* trigonal Ni$_{4}$NdLa$_{3}$ (P3m1): r²SCAN (remark: 4f moments left out) largest atomic magnetic moment 0.18 Bohr magnetons, spontaneous magnetization 0.01 T, magnitude of the spin polarisation P at the Fermi energy 7 %, magnetic energy difference ΔE = E$_{other}$ − E$_{FM}$ (lowest-energy other order) 8 meV per magnetic atom
* Ni$_{26}$Pd$_6$Pt$_{43}$Rh$_2$Zn (#143): r²SCAN (remark: the magnetic order is undecided) largest atomic magnetic moment 1.18 Bohr magnetons, spontaneous magnetization 0.01 T, magnitude of the spin polarisation P at the Fermi energy 1 %, magnetic energy difference ΔE = E$_{other}$ − E$_{FM}$ (lowest-energy other order) -40 meV per magnetic atom
* YHfN$_2$ (yttrium hafnium nitride) (#194): r²SCAN (remark: the magnetic order is undecided) largest atomic magnetic moment 0.05 Bohr magnetons, spontaneous magnetization 0.04 T, magnitude of the spin polarisation P at the Fermi energy 20 %
* Cl$_5$OTe$_7$W (#54): r2SCAN+rVV10 largest atomic magnetic moment 0.29 Bohr magnetons, spontaneous magnetization 0.00 T, magnetic energy difference ΔE = E$_{other}$ − E$_{FM}$ (lowest-energy other order) -2 meV per magnetic atom
* GdPS$_{23}$Sc$_{23}$Te$_{12}$ (#6): r2SCAN+rVV10 largest atomic magnetic moment 6.98 Bohr magnetons, spontaneous magnetization 0.00 T, magnetic energy difference ΔE = E$_{other}$ − E$_{FM}$ (lowest-energy other order) -3.5 meV per magnetic atom
* Zr36Au17C18S (P-6m2): r²SCAN (remark: the magnetic order is undecided) largest atomic magnetic moment 0.01 Bohr magnetons, spontaneous magnetization 0.01 T, magnitude of the spin polarisation P at the Fermi energy 0.00 %
* O$_{47}$SbZr$_{24}$ (#1): r²SCAN (remark: the magnetic order is undecided) largest atomic magnetic moment 0.23 Bohr magnetons, spontaneous magnetization 0.01 T
* Na$_2$V$_3$O$_8$ (sodium vanadium oxide) (#100): r2SCAN+U (remark: the magnetic order is undecided) largest atomic magnetic moment 0.65 Bohr magnetons, spontaneous magnetization 0.06 T, magnetic energy difference ΔE = E$_{other}$ − E$_{FM}$ (lowest-energy other order) 0.0 meV per magnetic atom
* Mn4Pd2Ge3 (Amm2): r²SCAN largest atomic magnetic moment 3.99 Bohr magnetons, spontaneous magnetization 0.70 T, magnitude of the spin polarisation P at the Fermi energy 4 %, magnetic energy difference ΔE = E$_{other}$ − E$_{FM}$ (lowest-energy other order) -4.2 meV per magnetic atom
* In2VO5 (Pna21): r2SCAN+U (remark: the magnetic order is undecided) largest atomic magnetic moment 0.75 Bohr magnetons, spontaneous magnetization 0.12 T, magnetic energy difference ΔE = E$_{other}$ − E$_{FM}$ (lowest-energy other order) 1 meV per magnetic atom
* Cd$_4$MnSe$_4$Te (#82): r2SCAN+rVV10 (remark: the magnetic order is undecided) largest atomic magnetic moment 4.31 Bohr magnetons, spontaneous magnetization 0.20 T, magnetic energy difference ΔE = E$_{other}$ − E$_{FM}$ (lowest-energy other order) -4 meV per magnetic atom
* intermetallic WMn$_4$Pb$_4$ (#12): r²SCAN largest atomic magnetic moment 3.92 Bohr magnetons, spontaneous magnetization 0.85 T, magnitude of the spin polarisation P at the Fermi energy 9 %
* HgTa$_2$S$_4$ (mercury tantalum sulfide) (#13): r2SCAN+rVV10 (remark: the magnetic order is undecided) largest atomic magnetic moment 0.16 Bohr magnetons, spontaneous magnetization 0.06 T, magnitude of the spin polarisation P at the Fermi energy 43 %, magnetic energy difference ΔE = E$_{other}$ − E$_{FM}$ (lowest-energy other order) 1 meV per magnetic atom
* CuFeO3 (Pnma): r2SCAN+U largest atomic magnetic moment 3.68 Bohr magnetons, spontaneous magnetization 0.00 T, magnetic energy difference ΔE = E$_{other}$ − E$_{FM}$ (lowest-energy other order) -233 meV per magnetic atom
* BrIn$_{15}$MnSe$_{16}$Te$_7$ (#8): r2SCAN+rVV10 (remark: the magnetic order is undecided) largest atomic magnetic moment 4.27 Bohr magnetons, spontaneous magnetization 0.04 T, magnetic energy difference ΔE = E$_{other}$ − E$_{FM}$ (lowest-energy other order) 0.0 meV per magnetic atom
* monoclinic Ti$_{5}$KSe$_{8}$ (C2/m): r²SCAN (remark: the magnetic order is undecided) largest atomic magnetic moment 0.73 Bohr magnetons, spontaneous magnetization 0.00 T, magnitude of the spin polarisation P at the Fermi energy 0.00 %, magnetic energy difference ΔE = E$_{other}$ − E$_{FM}$ (lowest-energy other order) -1 meV per magnetic atom